DFT results

Crystal  Case  Method  Remark  Result
OSG (SiCOH) with two methyl groups per three Si atoms (modeled as Si27C18O45H54)  reaction Si-O + H2O → Si-OH + H-O of one molecule with one Si-O bond, at one 1.63 Å bond picked for a low transition state, with the attacked Si bonded to 4 O, and the leaving O to 2 Si at an angle of 126° to the bond  r²SCAN+rVV10  this method missed its lab check on reaction energies; the glass is a bond-switching model  free energy of reaction (each gas at 1 bar, 25 °C) 0.14 eV; free energy of reaction (each gas at 1 bar, 400 °C) 0.71 eV; free energy of reaction (each gas at 1 bar, 900 °C) 1.42 eV
a-Si2N2O  reaction Si-N + H2 → Si-H + H-N of one molecule with one Si-N bond, at one 1.73 Å bond picked as typical, with the attacked Si bonded to 1 O and 3 N, and the leaving N to 3 Si at angles of 86° and 119° to the bond  r²SCAN+rVV10  this method missed its lab check on reaction energies; a learned potential made the glass; the attacked bond doesn't fully break  free energy of reaction (each gas at 1 bar, 25 °C) 2.35 eV; free energy of reaction (each gas at 1 bar, 400 °C) 2.87 eV; free energy of reaction (each gas at 1 bar, 900 °C) 3.57 eV
Si30C10O55H30 supercell representing OSG (SiCOH) with 1 terminal methyl per 3 Si  reaction Si-CH3 + HCl → Si-Cl + CH4 of one molecule with one Si-CH3 bond, at one 1.84 Å bond picked for a low product, with the attacked Si bonded to 3 O and 1 C, and the leaving C to 3 H and 1 Si at angles of 111°, 111° and 111° to the bond  r²SCAN+rVV10  this method missed its lab check on reaction energies; the glass is a bond-switching model  free energy of reaction (each gas at 1 bar, with the by-product removed to the gas, 25 °C) -0.93 eV; free energy of reaction (each gas at 1 bar, with the by-product removed to the gas, 400 °C) -0.88 eV; free energy of reaction (each gas at 1 bar, with the by-product removed to the gas, 900 °C) -0.79 eV
H-containing amorphous SiOCN (11 at.% H, simulated as Si40O40N18C10H14)  reaction Si-N + H2 → Si-H + H-N of one molecule with one Si-N bond, at one 1.75 Å bond picked for a low product, with the attacked Si bonded to 2 O and 2 N, and the leaving N to 3 Si at angles of 125° and 126° to the bond  r²SCAN+rVV10  this method missed its lab check on reaction energies; the glass is a bond-switching model  free energy of reaction (each gas at 1 bar, 25 °C) 0.30 eV; free energy of reaction (each gas at 1 bar, 400 °C) 0.78 eV; free energy of reaction (each gas at 1 bar, 900 °C) 1.43 eV
organosilicate glass (SiCOH) with 25% of its bridges as Si-CH2-Si (Si32C16O48H32 model)  reaction Si-O + H2 → Si-H + H-O of one molecule with one Si-O bond, at one 1.63 Å bond picked for a low transition state, with the attacked Si bonded to 3 O and 1 C, and the leaving O to 2 Si at an angle of 127° to the bond  r²SCAN+rVV10  this method missed its lab check on reaction energies; the glass is a bond-switching model  free energy of reaction (each gas at 1 bar, 25 °C) 2.22 eV; free energy of reaction (each gas at 1 bar, 400 °C) 2.67 eV; free energy of reaction (each gas at 1 bar, 900 °C) 3.28 eV
hydrogenated amorphous silicon carbonitride (SiCN:H) with 39% H (modelled as Si36N22C28H54)  reaction Si-N + HCl → Si-Cl + H-N of one molecule with one Si-N bond, at one 1.77 Å bond picked as typical, with the attacked Si bonded to 1 N and 3 C, and the leaving N to 3 Si at angles of 113° and 119° to the bond  r²SCAN+rVV10  this method missed its lab check on reaction energies; the glass is a bond-switching model  free energy of reaction (each gas at 1 bar, 25 °C) 1.28 eV; free energy of reaction (each gas at 1 bar, 400 °C) 1.84 eV; free energy of reaction (each gas at 1 bar, 900 °C) 2.57 eV
a-SiO2  reaction Si-O + HCl → Si-Cl + H-O of one molecule with one Si-O bond, at one 1.62 Å bond picked as typical, with the attacked Si bonded to 4 O, and the leaving O to 2 Si at an angle of 142° to the bond  r²SCAN+rVV10  this method missed its lab check on reaction energies; a learned potential made the glass  free energy of reaction (each gas at 1 bar, 25 °C) 1.76 eV; free energy of reaction (each gas at 1 bar, 400 °C) 2.34 eV; free energy of reaction (each gas at 1 bar, 900 °C) 3.07 eV
H-containing amorphous SiBCN (8 at.% H, simulated as Si28B24N54C8H10)  reaction Si-N + H2O → Si-OH + H-N of one molecule with one Si-N bond, at one 1.74 Å bond picked as typical, with the attacked Si bonded to 4 N, and the leaving N to 1 B and 2 Si at angles of 116° and 121° to the bond  r²SCAN+rVV10  this method missed its lab check on reaction energies; the glass is a bond-switching model; other bonds change too; this glass's gap and easiest reactions may be those of defects; the attacked bond doesn't fully break  free energy of reaction (each gas at 1 bar, 25 °C) 1.24 eV; free energy of reaction (each gas at 1 bar, 400 °C) 1.89 eV; free energy of reaction (each gas at 1 bar, 900 °C) 2.73 eV
a-CaMgSi2O6  reaction Mg-O + H2O → Mg-OH + H-O of one molecule with one Mg-O bond, at one 1.97 Å bond picked as typical, with the attacked Mg bonded to 6 O, and the leaving O to 1 Si, 1 Mg and 1 Ca at angles of 101° and 129° to the bond  r²SCAN+rVV10  this method missed its lab check on reaction energies; a learned potential made the glass; other bonds change too; the search is unsure in glasses with a metal; the attacked bond doesn't fully break  free energy of reaction (each gas at 1 bar, 25 °C) 0.74 eV; free energy of reaction (each gas at 1 bar, 400 °C) 1.38 eV; free energy of reaction (each gas at 1 bar, 900 °C) 2.20 eV
a-SiCN:H (21 at.% H, Si46N32C26H28)  reaction Si-H + NH3 → Si-NH2 + H2 of one molecule with one Si-H bond, at one 1.49 Å bond picked for a low transition state, with the attacked Si bonded to 1 H and 3 N, and the leaving H to 1 Si  r²SCAN+rVV10  this method missed its lab check on reaction energies; the glass is a bond-switching model; this glass's gap and easiest reactions may be those of defects  free energy of reaction (each gas at 1 bar, with the by-product removed to the gas, 25 °C) -0.91 eV; free energy of reaction (each gas at 1 bar, with the by-product removed to the gas, 400 °C) -0.81 eV; free energy of reaction (each gas at 1 bar, with the by-product removed to the gas, 900 °C) -0.73 eV
phosphosilicate glass (PSG) with P:Si = 1:8 (Si32P4O74 model)  reaction Si-O + NH3 → Si-NH2 + H-O of one molecule with one Si-O bond, at one 1.62 Å bond picked as typical, with the attacked Si bonded to 4 O, and the leaving O to 2 Si at an angle of 131° to the bond  r²SCAN+rVV10  this method missed its lab check on reaction energies; the glass is a bond-switching model  free energy of reaction (each gas at 1 bar, 25 °C) 1.49 eV; free energy of reaction (each gas at 1 bar, 400 °C) 2.12 eV; free energy of reaction (each gas at 1 bar, 900 °C) 2.93 eV
hydrogenated amorphous silicon nitride (SiN:H) with 20% H (modelled as Si44N62H26)  reaction Si-N + CH3OH → Si-OCH3 + H-N of one molecule with one Si-N bond, at one 1.79 Å bond picked for a low transition state, with the attacked Si bonded to 1 H and 3 N, and the leaving N to 1 H and 2 Si at angles of 119° and 126° to the bond  r²SCAN+rVV10  this method missed its lab check on reaction energies; the glass is a bond-switching model; includes a lasting rearrangement of the glass  free energy of reaction (each gas at 1 bar, 25 °C) -0.25 eV; free energy of reaction (each gas at 1 bar, 400 °C) 0.45 eV; free energy of reaction (each gas at 1 bar, 900 °C) 1.35 eV
a-Al2O3  reaction Al-O + NH3 → Al-NH2 + H-O of one molecule with one Al-O bond, at one 1.77 Å bond picked as typical, with the attacked Al bonded to 4 O, and the leaving O to 3 Al at angles of 115° and 118° to the bond  r²SCAN+rVV10  this method missed its lab check on reaction energies; a learned potential made the glass; other bonds change too; the search is unsure in glasses with a metal; the attacked bond doesn't fully break  free energy of reaction (each gas at 1 bar, 25 °C) 2.59 eV; free energy of reaction (each gas at 1 bar, 400 °C) 3.28 eV; free energy of reaction (each gas at 1 bar, 900 °C) 4.15 eV
amorphous carbon-doped silicon oxide (SiCOH) with a methyl/Si molar ratio of unity (represented by Si22C22O33H66)  reaction Si-O + HBr → Si-Br + H-O of one molecule with one Si-O bond, at one 1.64 Å bond picked for a low transition state, with the attacked Si bonded to O at 1.61, O at 1.64, O at 1.64 and C at 1.84 Å, and the leaving O to 2 Si at an angle of 127° to the bond  r²SCAN+rVV10  this method missed its lab check on reaction energies; the glass is a bond-switching model  free energy of reaction (each gas at 1 bar, 25 °C) 0.76 eV; free energy of reaction (each gas at 1 bar, 400 °C) 1.30 eV; free energy of reaction (each gas at 1 bar, 900 °C) 1.99 eV
amorphous silicon oxycarbide with 9% C and no H (modelled as Si42C10O64)  reaction Si-O + H2O → Si-OH + H-O of one molecule with one Si-O bond, at one 1.67 Å bond picked for a low transition state, with the attacked Si bonded to 4 O, and the leaving O to 2 Si at an angle of 133° to the bond  r²SCAN+rVV10  this method missed its lab check on reaction energies; the glass is a bond-switching model  free energy of reaction (each gas at 1 bar, 25 °C) -1.06 eV; free energy of reaction (each gas at 1 bar, 400 °C) -0.44 eV; free energy of reaction (each gas at 1 bar, 900 °C) 0.34 eV
amorphous SiOₓ with x = 1.5 (modelled as Si44O66)  reaction Si-Si + HF → Si-F + H-Si of one molecule with one Si-Si bond, at one 2.37 Å bond picked for a low product, with the attacked Si bonded to 3 O and 1 Si, and the leaving Si to 2 O and 2 Si at angles of 99°, 109° and 117° to the bond  r²SCAN+rVV10  this method missed its lab check on reaction energies; the glass is a bond-switching model  free energy of reaction (each gas at 1 bar, 25 °C) -1.48 eV; free energy of reaction (each gas at 1 bar, 400 °C) -0.88 eV; free energy of reaction (each gas at 1 bar, 900 °C) -0.11 eV
borophosphosilicate glass with three B and two P to 14 Si (modelled as Si28B6P4O75)  reaction B-O + H2 → B-H + H-O of one molecule with one B-O bond, at one 1.35 Å bond picked for a low transition state, with the attacked B bonded to 3 O, and the leaving O to 1 B and 1 Si at an angle of 134° to the bond  r²SCAN+rVV10  this method missed its lab check on reaction energies; the glass is a bond-switching model; the attacked bond doesn't fully break  free energy of reaction (each gas at 1 bar, 25 °C) 1.12 eV; free energy of reaction (each gas at 1 bar, 400 °C) 1.65 eV; free energy of reaction (each gas at 1 bar, 900 °C) 2.37 eV
silicon-rich hydrogenated amorphous silicon nitride (SiN:H) with 13% H (modelled as Si52N56H16)  reaction Si-H + H2O → Si-OH + H2 of one molecule with one Si-H bond, at one 1.48 Å bond picked as typical, with the attacked Si bonded to 1 H and 3 N, and the leaving H to 1 Si  r²SCAN+rVV10  this method missed its lab check on reaction energies; the glass is a bond-switching model  free energy of reaction (each gas at 1 bar, with the by-product removed to the gas, 25 °C) -1.26 eV; free energy of reaction (each gas at 1 bar, with the by-product removed to the gas, 400 °C) -1.16 eV; free energy of reaction (each gas at 1 bar, with the by-product removed to the gas, 900 °C) -1.08 eV
non-crystalline SiC hydrogenated to 42 at.% H (cell formula Si40C44H60)  reaction Si-H + HCl → Si-Cl + H2 of one molecule with one Si-H bond, at one 1.49 Å bond picked for a low transition state and for a low product, with the attacked Si bonded to 1 H and 3 C, and the leaving H to 1 Si  r²SCAN+rVV10  this method missed its lab check on reaction energies; the glass is a bond-switching model  free energy of reaction (each gas at 1 bar, with the by-product removed to the gas, 25 °C) -1.09 eV; free energy of reaction (each gas at 1 bar, with the by-product removed to the gas, 400 °C) -1.01 eV; free energy of reaction (each gas at 1 bar, with the by-product removed to the gas, 900 °C) -0.93 eV
a-Al2SiO5  reaction Si-O + HF → Si-F + H-O of one molecule with one Si-O bond, at one 1.58 Å bond picked for a low transition state, with the attacked Si bonded to 4 O, and the leaving O to 1 Si and 1 Al at an angle of 142° to the bond  r²SCAN+rVV10  this method missed its lab check on reaction energies; a learned potential made the glass; other bonds change too; the search is unsure in glasses with a metal; the attacked bond doesn't fully break  free energy of reaction (each gas at 1 bar, 25 °C) -0.04 eV; free energy of reaction (each gas at 1 bar, 400 °C) 0.56 eV; free energy of reaction (each gas at 1 bar, 900 °C) 1.34 eV
a-InGaZnO4  reaction In-O + H2O → In-OH + H-O of one molecule with one In-O bond, at one 2.27 Å bond picked as typical, with the attacked In bonded to 6 O, and the leaving O to 2 Ga, 1 Zn and 1 In at angles of 95°, 96° and 96° to the bond  r²SCAN+rVV10  this method missed its lab check on reaction energies; a learned potential made the glass; other bonds change too; the search is unsure in glasses with a metal; the attacked bond doesn't fully break  free energy of reaction (each gas at 1 bar, 25 °C) 1.14 eV; free energy of reaction (each gas at 1 bar, 400 °C) 1.77 eV; free energy of reaction (each gas at 1 bar, 900 °C) 2.57 eV
amorphous SiO2 with one OH group to six Si (modelled as Si36O75H6)  reaction Si-O + H2O → Si-OH + H-O of one molecule with one Si-O bond, at one 1.62 Å bond picked for a low product, with the attacked Si bonded to 4 O, and the leaving O to 2 Si at an angle of 152° to the bond  r²SCAN+rVV10  this method missed its lab check on reaction energies; the glass is a bond-switching model  free energy of reaction (each gas at 1 bar, 25 °C) -0.29 eV; free energy of reaction (each gas at 1 bar, 400 °C) 0.35 eV; free energy of reaction (each gas at 1 bar, 900 °C) 1.17 eV
a-Zr2Al2O7  reaction Al-O + HF → Al-F + H-O of one molecule with one Al-O bond, at one 1.76 Å bond picked for a low product, with the attacked Al bonded to 4 O, and the leaving O to 3 Al at angles of 116° and 141° to the bond  r²SCAN+rVV10  this method missed its lab check on reaction energies; a learned potential made the glass; other bonds change too; the search is unsure in glasses with a metal; the molecule splits at another bond first; the attacked bond doesn't fully break  free energy of reaction (each gas at 1 bar, 25 °C) -0.78 eV; free energy of reaction (each gas at 1 bar, 400 °C) -0.18 eV; free energy of reaction (each gas at 1 bar, 900 °C) 0.61 eV